First-principles data

At the r2SCAN+D3(BJ) level, a neutral tungsten monovacancy (next to 3 S and 3 Se) in trigonal Mo₂W₂S₇Se (No. 156) (supercell of 36 atoms) shows a mean outward shift of the defect site's first shell of neighbours of -0.015 Å and a largest shift of a host atom of 0.129 Å.
According to r2SCAN, bromine incorporated on the tellurium sublattice in rock-salt LaTe (No. 225) (1 out of 16) has a substitution energy of 0.68 eV.
At the PBEsol level, Y3In3GaAlN8 (C222) (remark: doubtful: the cell and its end members may not have kept one structure) shows an energy of mixing from Y3In4AlN8 and Y3Ga4AlN8 in the C222 structure of 24.48 meV/atom.
At the LDA level, monoclinic AlCuI₄ (No. 12) shows a calculated smallest direct gap of 0.648 eV.
According to PET-OMat-S (machine-learned potential), the (112̄0) surface plane of rhombohedral Sn₂NiPtHf₂ (No. 160) (t_film = 8.7 Å) has a surface energy of 1.72 J/m².
According to PBEsol, the (110) surface of TaWO4 (I41md) (4.9 Å film) has a surface energy of 1.64 J/m².
According to PBE, selenium incorporated on the sulfur sublattice (site 2 of 2) in rhombohedral ZrHfCa₂S₆ (No. 146) (1 out of 18) has a lattice constant a of 6.812 Å, a lattice constant c of 17.96 Å, a mean distance from the doped site to its 4 nearest neighbours of 2.837 Å and a change in volume per atom of 0.831 %.
At the PET-OMat-S (machine-learned potential) level, TiSn3S4Se4 (R3m) shows a bulk modulus of 36 GPa.